crystal & system & theory & remark & electronic reaction energy [eV] & reaction free energy with each gas at 1 bar (200 °C) [eV] & reaction free energy with each gas at 1 bar (300 °C) [eV] & reaction free energy with each gas at 1 bar (400 °C) [eV] \\
\hline
reaction Mo(N(CH3)2)4(g) + 8 O2(g) → Mo(s) + 8 CO2(g) + 12 H2(g) + 2 N2(g) & - & rev-vdW-DF2 & this method missed its lab check, putting depositions too far uphill & -28.77 & -38.43 & -39.98 & -41.57 \\
reaction 3 Al(CH3)3(g) + 1/2 [ScBr3]2(g) → Al3Sc(s) + 3 C2H6(g) + 3 CH3Br(g) & - & r²SCAN+rVV10//rev-vdW-DF2 & this method missed its lab check, putting depositions too far uphill & 2.10 & 1.89 & 1.79 & 1.72 \\
reaction Ru(acac)3(g) + 8 O3(g) → Ru(s) + 15 CO2(g) + 21/2 H2(g) & acac: acetylacetonate & optB88-vdW//rev-vdW-DF2 & this method missed its lab check, putting depositions too far uphill & -56.49 & -68.22 & -70.31 & -72.40 \\
reaction NbH3Cp2(g) + 2 SiCl4(g) + 23/6 H2(g) → NbSi2(s) + CpH(g) + 5/3 CH3CCH(g) + 8 HCl(g) & - & rev-vdW-DF2 & this method missed its lab check, putting depositions too far uphill & 7.54 & 4.37 & 3.69 & 3.03 \\
reaction Ni(tmeda)Cl2(g) + 5 SiH2I2(g) → NiSi2(s) + tmeda(g) + 1/2 SiCl4(g) + 5/2 SiI4(g) + 5 H2(g) & tmeda: tetramethylethylenediamine & r²SCAN+rVV10//rev-vdW-DF2 & this method missed its lab check, putting depositions too far uphill & -1.55 & -3.04 & -3.29 & -3.56 \\
the reaction Rh(EtCp)(chd)(g) + 26 H2O(g) → Rh(s) + 13 CO2(g) + 69/2 H2(g) & chd: 1,3-cyclohexadiene & r²SCAN+rVV10//rev-vdW-DF2 & this method missed its lab check, putting depositions too far uphill & 14.82 & -1.76 & -3.95 & -6.23 \\
reaction CoCl2(g) + CH3OH(g) → Co(s) + HCHO(g) + 2 HCl(g) & - & RPBE//rev-vdW-DF2 & this method missed its lab check, putting depositions too far uphill & 0.15 & -0.54 & -0.63 & -0.72 \\
reaction TiI4(gas) + 2 SiH4(gas) ⟶ TiSi2(solid) + 2 H2(gas) + 4 HI(gas) & - & RPBE//rev-vdW-DF2 & this method missed its lab check, putting depositions too far uphill & 2.80 & 0.96 & 0.62 & 0.27 \\
reaction 4 RuAl(s) + Ru(acac)2(CO)2(g) → 2 Al2O3(s) + 5 Ru(s) + 17/2 C(s) + 7/2 CH4(g) & acac: acetylacetonate & RPBE//rev-vdW-DF2 & this method missed its lab check, putting depositions too far uphill & -13.99 & -14.53 & -14.59 & -14.63 \\
reaction RhH(PF3)4(g) + Al(N(CH3)2)3(g) → RhAl(s) + 4 PF3(g) + 3 CH3NCH2(g) + 2 H2(g) & - & r²SCAN+rVV10//rev-vdW-DF2 & this method missed its lab check, putting depositions too far uphill & 5.22 & -0.61 & -1.66 & -2.70 \\
reaction of TaCl$_5$ vapor with 5 equiv of AlI$_3$ gas yielding solid tantalum, 5 equiv of AlClI$_2$ gas and 5/2 equiv of I2 gas & - & RPBE//rev-vdW-DF2 & this method missed its lab check, putting depositions too far uphill & 3.62 & 2.46 & 2.24 & 2.01 \\
reaction Mo(N(CH3)2)4(g) + 8 SiHCl3(g) → MoSi2(s) + 6 SiCl4(g) + 4 CH3NCH2(g) + 6 H2(g) & - & rev-vdW-DF2 & this method missed its lab check, putting depositions too far uphill & 1.83 & -2.88 & -3.68 & -4.50 \\